| Compound | Symmetry | System | Functional | Remark | Result |
|---|---|---|---|---|---|
| hexagonal FrScTe<sub>2</sub> | P6<sub>3</sub>/mmc, hexagonal | - | HSE06 hybrid DFT | - | ΔH<sub>f</sub> -1.40 eV/atom |
| half-Heusler TiPtGe | F-43m, cubic | - | DFT (PBEsol) | - | volume 17.3 Å3/atom |
| tetragonal SrAl<sub>2</sub>GaSi | I4mm, tetragonal | - | vdW-DF3-opt2 | - | volume 20.5 Å3/atom |
| In3AlS6 | Cm | +2.4% shear strain between [100] and [010] | r2SCAN+D3(BJ) | without LO-TO splitting | highest-frequency Γ mode without LO–TO splitting 544 cm⁻¹ |
| tetragonal CaNiPb | P4/nmm, tetragonal | - | OFR2 | - | density of states N(E) averaged over approximately E<sub>F</sub> ± 0.2 eV 0.770 states/eV per atom |
| Sn2Ge3 | Imm2 | - | SevenNet-l3i5 (machine-learned potential) | - | ΔH<sub>f</sub> 0.03 eV/atom |
| tetragonal LaZrAs | P4/nmm, tetragonal | - | HSE06 hybrid DFT | without LO-TO splitting | highest-frequency Γ mode without LO–TO splitting 253 cm⁻¹ |
| CsNa2RhCl6 | R-3 | - | HSE06 hybrid DFT | - | calculated E<sub>g</sub> (direct) 3.751 eV |
| trigonal Al<sub>2</sub>B<sub>2</sub>P<sub>3</sub>As | P3m1, trigonal | - | PBEsol+D3(BJ) | doubtful: the gap is so narrow that the bands may be crossed or inverted | calculated band gap 0.11 eV |
| trigonal Li<sub>2</sub>LaS<sub>3</sub> | P-3m1, trigonal | - | PET-OMat-S (machine-learned potential) | - | C<sub>11</sub> 78.78 GPa; C<sub>12</sub> 36.57 GPa; C<sub>13</sub> 26.08 GPa; C<sub>33</sub> 45.06 GPa; C<sub>44</sub> -28.39 GPa |
| triclinic PdPtS<sub>4</sub>Cl<sub>4</sub> | P-1, triclinic | - | HSE06+D3(BJ) | doubtful | electron effective mass 0.25 m_0 |
| orthorhombic Y<sub>2</sub>AuAg | Amm2, orthorhombic | - | r2SCAN meta-GGA | - | density of states N(E) averaged over approximately E<sub>F</sub> ± 0.2 eV 0.768 states/eV per atom; average Fermi velocity 3.646 10⁵ m/s |